DFT results

Compound & Symmetry & System & Functional & Remark & Calculated electronic band gap [eV] & measured \\
\hline
NaAuC2 (1 1 0) & P4/mmm & t_film = 10.5 Å & HSEsol & - & 2.4 & - \\
Ir4As4TeSe3 & R3 & - & SCAN0 & - & 2.7 & - \\
LuLaO2 & R-3m & (11-20) surface, 6.7 Å film & HSE06 & - & 0.0 & - \\
MoRuAl (1 1 0) & I4mm & t_film = 8.3 Å & r²SCAN & - & 0.0 & - \\
SrMgCuF8 & Cm & - & r²SCAN & - & 0.5 & - \\
HgP2 (0 0 1) & P43212 & t_film = 4.9 Å & HISS & - & 2.1 & - \\
YNiAl2 & Cmmm & (100) surface, 4.2 Å film & r²SCAN & - & 0.0 & - \\
SbS & Cm & - & HSE06+D3(BJ) & - & 0.0 & - \\
PdNiSn & - & (010) film, about 9 Å thick, orientation given in the ordered crystal's axes, with gold in place of the outermost palladium & HSE06 & - & 0.0 & - \\
RhO2 & Pa-3 & (111) surface, 8.3 Å film & GGA-PBEsol & - & 0.0 & - \\
Ca5Au4In & P4/mmm & - & TM & - & 0.0 & - \\
Cr3N & P6322 & - & HSE06 & - & 0.0 & - \\
orthorhombic perovskite ScCrO3 & - & - & HISS & not the ground state & 5.4 & - \\
ordered InP0.25As0.75 (1 0 0) & Pmn21 & t_film = 6.4 Å & PBEsol+D3 & - & 0.5 & - \\
Mg2ZnSi (0 1 0) & Amm2 & t_film = 7.8 Å & r²SCAN & - & 0.0 & - \\
NiB & I41/amd & - & HSE06 & - & 0.0 & NiB (Cmcm): band gap 0 eV (metallic, no gap) \\